According to DLPNO-CCSD(T)/CBS//B3LYP-D4 plus ωB97M-V/SMD solvation, the aqueous cleavage of the Si-O bond of SiH(OH)2-OSiH3 (a cluster model of hydrogen silsesquioxane) by acid hydrolysis with H3O⁺ (3 extra explicit H2O, [etchant] = 1 M, associative pathway) (remark: this method missed its lab check; the change with temperature is unreliable; probably too high, as the hydronium must stay beside the bond) has a log₁₀(k_TST/s⁻¹) per bond (80 °C, [etchant] = 1 M) of -2.0 and a log₁₀(k_TST/s⁻¹) per bond (160 °C, [etchant] = 1 M) of -1.1. According to r2SCAN-D4/SMD//B3LYP-D4, solution-phase Si–F scission by H3PO4 (halogen-etched silicon model cluster Si(SiH3)3–F, water as solvent) (3 extra explicit H2O, [etchant] = 1 M, associative pathway) (remark: this method missed its lab check; the change with temperature is unreliable) has a log₁₀(k_TST/s⁻¹) per bond (80 °C, [etchant] = 1 M) of 1.7 and a log₁₀(k_TST/s⁻¹) per bond (160 °C, [etchant] = 1 M) of 1.8. According to PBE0-D3(BJ)/SMD//B3LYP-D4, H2PO4⁻ attack on a Si(OSiH3)2F-OSiH3 cluster representing SiO2 with Si–O bond rupture in aqueous medium (3 extra explicit H2O, [etchant] = 1 M, associative pathway) (remark: this method missed its lab check; the change with temperature is unreliable) has a log₁₀(k_TST/s⁻¹) per bond (80 °C, [etchant] = 1 M) of 5.1 and a log₁₀(k_TST/s⁻¹) per bond (160 °C, [etchant] = 1 M) of 4.6. According to PBE0-D3(BJ)/SMD//B3LYP-D4, OH⁻ attack on a Si(OSiH3)(OH)F-OSiH3 cluster representing SiO2 with Si–O bond rupture in aqueous medium (3 extra explicit H2O, [etchant] = 1 M, associative pathway) (remark: this method missed its lab check; the change with temperature is unreliable) has a log₁₀(k_TST/s⁻¹) per bond (80 °C, [etchant] = 1 M) of 3.2. At the PBE0-D3(BJ)/SMD//B3LYP-D4 level, HF-assisted B–F bond hydrolysis in aqueous [B(OH)3-F]⁻ (3 additional explicit water molecules, 1 M etchant, dissociative pathway) (remark: this method missed its lab check; the change with temperature is unreliable) shows a log₁₀(k_TST/s⁻¹) per bond (80 °C, [etchant] = 1 M) of 6.4. According to r2SCAN-D4/SMD//B3LYP-D4, the Si etch reaction in which HF(aq) and H3O⁺(aq) cleave the Si-Si bond of the model cluster Si(SiH3)2(OH)-SiH3 (3 more waters included explicitly, 1 mol dm⁻³ etchant with its components already associated, proceeds associatively) (remark: this method missed its lab check; the change with temperature is unreliable) has a decadic logarithm of the Eyring–Polanyi rate per bond in s⁻¹ at 80 °C with the pre-formed etchant complex at 1 mol dm⁻³ of -7.3. According to ωB97M-V/C-PCM//B3LYP-D4, the aqueous cleavage of the In-N bond of [In(OH)3-NH2]⁻ (a cluster model of InN in an alkali) by HF with H3O⁺ (3 further explicit waters, etchant at 1 mol/L, its parts already together, a path on which the metal first binds the new group) (remark: this method missed its lab check; the change with temperature is unreliable; the metal has fewer neighbors than in many solids, so may react far more easily than its film; the metal may hold too few waters; ωB97M-V's barriers on metals are below measured ones) has a decadic logarithm of the Eyring–Polanyi rate per bond in s⁻¹ at 80 °C with the pre-formed etchant complex at 1 mol dm⁻³ of 5.5. According to r2SCAN-D4/SMD//B3LYP-D4, Si-O bond breaking by F⁻(aq) in SiO2 modeled as a SiF3-OSiH3 cluster (3 extra explicit H2O, [etchant] = 1 M, associative pathway) (remark: this method missed its lab check; the change with temperature is unreliable; rough, as its top isn't a saddle) has a log₁₀(k_TST/s⁻¹) per bond (80 °C, [etchant] = 1 M) of 4.9. According to DLPNO-CCSD(T)/CBS//B3LYP-D4 plus ωB97M-V/SMD solvation, the Si(NH2)2(OH)-NHSiH3 + HCl reaction in water (Si–N bond breaking, silicon nitride cluster model) (3 more waters included explicitly, 1 mol dm⁻³ etchant with its components already associated, proceeds associatively) (remark: this method missed its lab check; the change with temperature is unreliable; probably overstates the barrier, as another protonated group would leave first; ωB97M-V's Si-N barriers are far below those from measured etch rates) has a decadic logarithm of the Eyring–Polanyi rate per bond in s⁻¹ at 80 °C with the pre-formed etchant complex at 1 mol dm⁻³ of -3.7. According to LC-ωPBE-D3(BJ)/SMD//B3LYP-D4, the aqueous cleavage of the In-O bond of In(OH)2(H2O)-OZn(OH)(H2O)2 (a cluster model of an oxide of In, Ga, Zn or Sn, such as IGZO or ITO) by water (hydrolytic cleavage in neat water with 3 additional explicit waters) (remark: this method missed its lab check; the change with temperature is unreliable; the metal has fewer neighbors than in many solids, so may react far more easily than its film; the metal may hold too few waters; ωB97M-V's barriers on metals are below measured ones; forms with a further bridge, which can be much lower, were left out) has a log10 of the Eyring rate constant per bond (s⁻¹) in pure water at 80 °C of 6.8 and a log10 of the Eyring rate constant per bond (s⁻¹) in pure water at 160 °C of 6.2. According to ωB97M-V/C-PCM//B3LYP-D4, Si-Si bond scission by HF(aq) in SiH(GeH3)(SiH3)-SiH3 (a molecular model of SiGe) (3 extra explicit H2O, [etchant] = 1 M, associative pathway) (remark: this method missed its lab check; the change with temperature is unreliable) has a log₁₀(k_TST/s⁻¹) per bond (80 °C, [etchant] = 1 M) of -7.7. At the DLPNO-CCSD(T)/CBS//B3LYP-D4 plus ωB97M-V/SMD solvation level, solution-phase Si–Cl scission by HF (halogen-etched silicon model cluster Si(SiH3)3–Cl, water as solvent) (3 extra explicit H2O, [etchant] = 1 M, associative pathway) (remark: this method missed its lab check; the change with temperature is unreliable; rough, as its top isn't a saddle; a lower path may exist) shows a log₁₀(k_TST/s⁻¹) per bond (80 °C, [etchant] = 1 M) of 0.5.